First-principles data

We ran DFT-r2SCAN on Re_Si at the 30° Shockley partial in Si (Fd-3m) (Burgers vector 1/6⟨112⟩, line along ⟨110⟩, glide plane (111), core structure: glide set, with its core atoms paired along the line, one defect per 15.4 Å of line) and found that its distance from Re to its nearest atom (at the core, charge -1) is 2.31 Å, its Löwdin charge of Re (at the core, charge -1) is 0.02 e, its distance of its best site from the core's centre (charge -1) is 0.8 Å and its excess Voronoi volume of its best site in the clean core (charge -1) is 1.9 %.